Calculated properties

Al₄GaSb₅ (I4̄), neutral gallium on the aluminum site, 30 atoms per supercell, pure elements as reference by GGA-PBEsol => formation energy 0.00 eV
Ba2Sr2PBr5 (Immm) by OFR2 (remark: doubtful: it includes the strain energy of another functional's geometry) => heat of formation -2.19 eV per atom
AgPd₃ (Cmmm), neutral silver on the palladium site (next to 2 Ag and 10 Pd), 32-atom host supercell by r²SCAN => density of states within about 0.4 eV of the Fermi energy 0.972 states/eV per atom
ZnCuIrSr (R3m), neutral copper on the zinc site, 32-atom host supercell by r²SCAN+SOC => density of states within about 0.4 eV of the Fermi energy 0.460 states/eV per atom